At the hybrid DFT (HSE06) level, SrAg$_{2}$Sn$_{3}$ (space group P6/mmm) shows an elastic modulus C$_{33}$ of 112.9 GPa, an elastic modulus C$_{44}$ of 6.66 GPa, a ν$_{H}$ of 0.351, a polycrystalline longitudinal sound velocity of 3.313 km s⁻¹, a S-wave velocity of the polycrystalline material of 1.587 km s⁻¹ and a θ$_{D}$ from elastic constants of 178.5 K.

At the DFT (PBEsol) level, BaSrCu$_{2}$P$_{2}$ (space group P-3m1) shows an elastic modulus C$_{33}$ of 102.4 GPa, an elastic modulus C$_{44}$ of 42.16 GPa, a ν$_{H}$ of 0.241, a polycrystalline longitudinal sound velocity of 4.898 km s⁻¹, a S-wave velocity of the polycrystalline material of 2.861 km s⁻¹ and a θ$_{D}$ from elastic constants of 341.2 K.

According to DFT (PBEsol), LaNiGe$_{2}$Si (space group I4mm) has an elastic modulus C$_{33}$ of 177.8 GPa, an elastic modulus C$_{44}$ of 68.72 GPa, a ħω_p (directional average) of 4.604 eV, an unscreened plasma energy in the basal plane of 5.309 eV, a c-axis Drude plasma frequency of 2.688 eV and a product of resistivity and electron mean free path, averaged over directions of 19.05 10⁻¹⁶ Ω m².

According to BEEF-vdW, Li2MgZnN2 (space group R3m) has an elastic modulus C$_{33}$ of 187.8 GPa, an elastic modulus C$_{44}$ of 97.19 GPa, a ν$_{H}$ of 0.194, a polycrystalline longitudinal sound velocity of 7.681 km s⁻¹, a S-wave velocity of the polycrystalline material of 4.731 km s⁻¹ and a θ$_{D}$ from elastic constants of 715.1 K.

According to DFT (PBEsol), Hf$_{3}$VC$_{4}$ (space group I4/mmm) has an elastic modulus C$_{33}$ of 550.2 GPa, an elastic modulus C$_{44}$ of 171.2 GPa, a ν$_{H}$ of 0.205, a polycrystalline longitudinal sound velocity of 6.639 km s⁻¹, a S-wave velocity of the polycrystalline material of 4.045 km s⁻¹ and a θ$_{D}$ from elastic constants of 590.9 K.

At the DFT (PBEsol) level, ScRu$_{2}$GeP (space group I4mm) shows an elastic modulus C$_{33}$ of 286.5 GPa, an elastic modulus C$_{44}$ of 56.03 GPa, a ν$_{H}$ of 0.313, a polycrystalline longitudinal sound velocity of 6.136 km s⁻¹, a S-wave velocity of the polycrystalline material of 3.200 km s⁻¹ and a θ$_{D}$ from elastic constants of 427.5 K.

At the DFT (PBEsol) level, CsLaTe2 (space group R3m) shows an elastic modulus C$_{33}$ of 47.28 GPa, an elastic modulus C$_{44}$ of 14.47 GPa, a ν$_{H}$ of 0.281, a polycrystalline longitudinal sound velocity of 2.897 km s⁻¹, a S-wave velocity of the polycrystalline material of 1.598 km s⁻¹ and a θ$_{D}$ from elastic constants of 152.7 K.

At the DFT (PBEsol) level, Hf3TiCN3 (space group P4/mmm) shows an elastic modulus C$_{33}$ of 552.4 GPa, an elastic modulus C$_{44}$ of 147.8 GPa, a ν$_{H}$ of 0.227, a polycrystalline longitudinal sound velocity of 6.575 km s⁻¹, a S-wave velocity of the polycrystalline material of 3.908 km s⁻¹ and a θ$_{D}$ from elastic constants of 576.9 K.

At the DFT (PBEsol) level, Rb$_{2}$MgI$_{2}$Cl$_{2}$ (space group I4/mmm) shows an elastic modulus C$_{33}$ of 38.20 GPa, an elastic modulus C$_{44}$ of 4.31 GPa, a maximum zone-centre vibrational frequency of the computational cell of 332.9 1/cm, a ν$_{H}$ of 0.315, a polycrystalline longitudinal sound velocity of 2.723 km s⁻¹ and a S-wave velocity of the polycrystalline material of 1.414 km s⁻¹.

According to DFT (PBEsol), B$_{3}$P$_{2}$N (space group P3m1) has an elastic modulus C$_{33}$ of 525.9 GPa, an elastic modulus C$_{44}$ of 152.3 GPa, a ν$_{H}$ of 0.212, an empirically estimated Vickers hardness of 21.39 GPa, a polycrystalline longitudinal sound velocity of 11.17 km s⁻¹ and a S-wave velocity of the polycrystalline material of 6.753 km s⁻¹.

According to N12, BaMnGa$_{2}$Ge (space group P4/mmm) has an elastic modulus C$_{33}$ of 239.7 GPa, an elastic modulus C$_{44}$ of 44.89 GPa, a ν$_{H}$ of 0.202, a polycrystalline longitudinal sound velocity of 5.032 km s⁻¹, a S-wave velocity of the polycrystalline material of 3.075 km s⁻¹ and a θ$_{D}$ from elastic constants of 372.3 K.

At the HSEsol level, SrMgAu2Si2 (space group P-3m1) shows an elastic modulus C$_{33}$ of 93.02 GPa, an elastic modulus C$_{44}$ of 35.19 GPa, a ν$_{H}$ of 0.273, a polycrystalline longitudinal sound velocity of 4.264 km s⁻¹, a S-wave velocity of the polycrystalline material of 2.383 km s⁻¹ and a θ$_{D}$ from elastic constants of 292.2 K.

According to DFT (PBEsol), ScTi$_{2}$B$_{6}$ (space group P6/mmm) has an elastic modulus C$_{33}$ of 440.8 GPa, an elastic modulus C$_{44}$ of 250.9 GPa, a ν$_{H}$ of 0.113, a polycrystalline longitudinal sound velocity of 11.59 km s⁻¹, a S-wave velocity of the polycrystalline material of 7.657 km s⁻¹ and a θ$_{D}$ from elastic constants of 1208 K.

At the hybrid DFT (HSE06) level, RhIr2Mg3 (space group P4/mmm) shows an elastic modulus C$_{33}$ of 231.1 GPa, an elastic modulus C$_{44}$ of 97.00 GPa, a ν$_{H}$ of 0.265, a polycrystalline longitudinal sound velocity of 4.936 km s⁻¹, a S-wave velocity of the polycrystalline material of 2.790 km s⁻¹ and a θ$_{D}$ from elastic constants of 377.3 K.

At the DFT (r2SCAN) level, Ba2Ca2InGa3Al4 (space group I4mm) shows an elastic modulus C$_{33}$ of 38.80 GPa, an elastic modulus C$_{44}$ of 24.10 GPa, a ν$_{H}$ of 0.221, a polycrystalline longitudinal sound velocity of 3.975 km s⁻¹, a S-wave velocity of the polycrystalline material of 2.379 km s⁻¹ and a θ$_{D}$ from elastic constants of 263.4 K.

At the DFT (PBEsol) level, V$_{3}$Re$_{5}$ (space group P4/mmm) shows an elastic modulus C$_{33}$ of 526.0 GPa, an elastic modulus C$_{44}$ of 152.1 GPa, a ν$_{H}$ of 0.299, a polycrystalline longitudinal sound velocity of 5.696 km s⁻¹, a S-wave velocity of the polycrystalline material of 3.049 km s⁻¹ and a θ$_{D}$ from elastic constants of 422.2 K.

At the hybrid DFT (HSE06) level, Y$_{3}$Zn$_{2}$Ga (space group P4/mmm) shows an elastic modulus C$_{33}$ of 94.53 GPa, an elastic modulus C$_{44}$ of 57.88 GPa, a ν$_{H}$ of 0.238, a polycrystalline longitudinal sound velocity of 4.557 km s⁻¹, a S-wave velocity of the polycrystalline material of 2.671 km s⁻¹ and a θ$_{D}$ from elastic constants of 309.9 K.

At the DFT (PBEsol) level, Cu2GaAlSe4 (space group I-42m) shows an elastic modulus C$_{33}$ of 97.35 GPa, an elastic modulus C$_{44}$ of 40.19 GPa, a ν$_{H}$ of 0.321, a polycrystalline longitudinal sound velocity of 4.616 km s⁻¹, a S-wave velocity of the polycrystalline material of 2.368 km s⁻¹ and a θ$_{D}$ from elastic constants of 284.6 K.

At the DFT (PBEsol) level, Ag$_{4}$Cu$_{2}$Ga (space group I4/mmm) shows an elastic modulus C$_{33}$ of 115.8 GPa, an elastic modulus C$_{44}$ of 68.37 GPa, a ν$_{H}$ of 0.370, a polycrystalline longitudinal sound velocity of 4.106 km s⁻¹, a S-wave velocity of the polycrystalline material of 1.867 km s⁻¹ and a θ$_{D}$ from elastic constants of 248.3 K.

At the DFT (LDA) level, In$_{2}$GaAsBi$_{2}$ (space group I-4m2) shows an elastic modulus C$_{33}$ of 67.11 GPa, an elastic modulus C$_{44}$ of 27.82 GPa, a ν$_{H}$ of 0.303, a polycrystalline longitudinal sound velocity of 3.299 km s⁻¹, a S-wave velocity of the polycrystalline material of 1.753 km s⁻¹ and a θ$_{D}$ from elastic constants of 184.7 K.

At the DFT (PBEsol) level, SrMgAu$_{2}$Sn$_{2}$ (space group P-3m1) shows an elastic modulus C$_{33}$ of 71.63 GPa, an elastic modulus C$_{44}$ of 13.09 GPa, a ν$_{H}$ of 0.351, a polycrystalline longitudinal sound velocity of 3.202 km s⁻¹, a S-wave velocity of the polycrystalline material of 1.532 km s⁻¹ and a θ$_{D}$ from elastic constants of 179.3 K.

According to DFT (PBEsol), AgCs2GaF6 (space group P-3m1) has an elastic modulus C$_{33}$ of 61.96 GPa, an elastic modulus C$_{44}$ of 2.66 GPa and a ν$_{H}$ of 0.290.

At the DFT (PBEsol) level, HfZr$_{3}$Au$_{2}$ (space group P4mm) shows an elastic modulus C$_{33}$ of 168.1 GPa, an elastic modulus C$_{44}$ of 73.13 GPa, a ħω_p (directional average) of 3.641 eV, an unscreened plasma energy in the basal plane of 3.659 eV, a c-axis Drude plasma frequency of 3.604 eV and a product of resistivity and electron mean free path, averaged over directions of 19.74 10⁻¹⁶ Ω m².

At the SOGGA level, Sr$_{2}$IrH$_{5}$ (space group I4mm) shows an elastic modulus C$_{33}$ of 94.33 GPa, an elastic modulus C$_{44}$ of 27.15 GPa, a ν$_{H}$ of 0.238, a polycrystalline longitudinal sound velocity of 3.865 km s⁻¹, a S-wave velocity of the polycrystalline material of 2.266 km s⁻¹ and a θ$_{D}$ from elastic constants of 314.9 K.

At the rev-vdW-DF2 level, Te$_{2}$P$_{2}$Se (space group R-3m) shows an elastic modulus C$_{33}$ of 43.36 GPa, an elastic modulus C$_{44}$ of 19.82 GPa and a ν$_{H}$ of 0.230.

At the DFT (PBEsol) level, LaTi$_{2}$Ga$_{4}$ (space group I4/mmm) shows an elastic modulus C$_{33}$ of 149.7 GPa, an elastic modulus C$_{44}$ of 6.73 GPa and a ν$_{H}$ of 0.369.

According to DFT (PBEsol), Mg$_{2}$Pd$_{3}$Sn$_{2}$ (space group R3m) has an elastic modulus C$_{33}$ of 169.6 GPa, an elastic modulus C$_{44}$ of 34.80 GPa, a ν$_{H}$ of 0.350, a polycrystalline longitudinal sound velocity of 4.375 km s⁻¹, a S-wave velocity of the polycrystalline material of 2.102 km s⁻¹ and a θ$_{D}$ from elastic constants of 267.8 K.

According to DFT (PBEsol), SnGe$_{13}$ (space group I-4m2) has an elastic modulus C$_{33}$ of 107.3 GPa, an elastic modulus C$_{44}$ of 52.84 GPa, a ν$_{H}$ of 0.227, an empirically estimated Vickers hardness of 6.497 GPa, a polycrystalline longitudinal sound velocity of 4.781 km s⁻¹ and a S-wave velocity of the polycrystalline material of 2.841 km s⁻¹.

According to DFT (PBEsol), Ta$_{3}$PdZn$_{2}$ (space group P4/mmm) has an elastic modulus C$_{33}$ of 266.1 GPa, an elastic modulus C$_{44}$ of 134.6 GPa, a ν$_{H}$ of 0.312, a polycrystalline longitudinal sound velocity of 4.642 km s⁻¹, a S-wave velocity of the polycrystalline material of 2.427 km s⁻¹ and a θ$_{D}$ from elastic constants of 323.8 K.

According to DFT (PBEsol), Zr$_{3}$C$_{2}$ (space group P-3m1) has an elastic modulus C$_{33}$ of 237.7 GPa, an elastic modulus C$_{44}$ of 31.13 GPa, a ħω_p (directional average) of 3.371 eV, an unscreened plasma energy in the basal plane of 3.758 eV, a c-axis Drude plasma frequency of 2.419 eV and a product of resistivity and electron mean free path, averaged over directions of 17.43 10⁻¹⁶ Ω m².

At the DFT (PBEsol) level, V2Ir3Mg (space group P4/mmm) shows an elastic modulus C$_{33}$ of 285.7 GPa, an elastic modulus C$_{44}$ of 130.8 GPa, a ħω_p (directional average) of 5.738 eV, an unscreened plasma energy in the basal plane of 6.110 eV, a c-axis Drude plasma frequency of 4.908 eV and a product of resistivity and electron mean free path, averaged over directions of 7.500 10⁻¹⁶ Ω m².

According to hybrid DFT (HSE06), Fe$_{2}$SiGe (space group P4/mmm) has an elastic modulus C$_{33}$ of 502.5 GPa, an elastic modulus C$_{44}$ of 33.63 GPa, a ν$_{H}$ of 0.373, a polycrystalline longitudinal sound velocity of 6.548 km s⁻¹, a S-wave velocity of the polycrystalline material of 2.951 km s⁻¹ and a θ$_{D}$ from elastic constants of 450.0 K.